DFT results

Within r²SCAN+rVV10 on r²SCAN geometries, one impact of a neutral 50 eV Ar atom on fluorinated monoclinic HfO2(-111) at a coverage of 18.3 F nm⁻² (incident along the normal, on a line that passes 1.14 Å from F 1.0 Å above the top and 1.30 Å from Hf 0.5 Å below the top, slab at 0 K) (remark: not checked against measurements; one trajectory, not a mean) is found to have a lasting energy change (of the relaxed slab holding the Ar and whatever left it, at rest, over the untouched slab and the free projectile) of 7.51 eV.

Within r²SCAN+rVV10 on r²SCAN geometries, one impact of a neutral 25 eV Ar atom on p(2×2)-reconstructed Si(100) (initially bare, buckled dimers) after an uptake of 10.2 Cl atoms nm⁻² (incident along the normal, aimed at a point 0.1 Å from the highest Si atom, on a line that passes 1.85 Å from Cl 1.0 Å above the top and 0.10 Å from Si at the top, slab at 0 K) (remark: not checked against measurements; one trajectory, not a mean) is found to have a ΔE from the pre-impact slab and free projectile to the relaxed slab and everything that left it, at rest of 1.91 eV.